First-principles data

According to r2SCAN meta-GGA, Ti5TaC2N4 in Cmmm has a net magnetic moment μ of 0.00 Bohr magnetons per atom.